Calculated properties

| formula | symmetry | case | method | remark | result |
|---|---|---|---|---|---|
| ZnCuS₂ (zinc copper sulfide) | No. 115 | - | PBEsol+D3(BJ) | doubtful: the cell and its end members may not have kept one structure | mixing energy relative to ZnS and CuS in the F4̄3m structure 49.52 meV/atom |
| Ti₄Mo intermetallic | No. 11 | - | MACE-MPA-0 (machine-learned potential) | - | V/N 17 A^3/atom |
| C₃MoSiTi | No. 156 | neutral C vacancy (site 2 of 6), 48-atom cell | HSE06 hybrid DFT | - | electronic density of states near the Fermi level (within about 0.4 eV) 0.126 states/eV per atom |
| BaPtPdIn₂ intermetallic | No. 129 | (100) surface plane, 7.1 Å film | r2SCAN meta-GGA | - | ⟨d_NN⟩ 2.798 Å; z_max − z_min of the slab's atomic positions 5.243 Å; min. internuclear distance 2.606 Å |